DFT results

orthorhombic ordered Ta$_{0.5}$Nb$_{0.5}$C [Pmmn, #59] was studied in DFT-PBEsol, where its elastic Debye temperature equals 650.3 K.
Within DFT-PBEsol, orthorhombic ZnPt$_{2}$In [Pmm2, #25] ((010) plane strained biaxially by -0.5%) (remark: without LO-TO splitting) is found to have a highest zone-center phonon of 195 cm-1.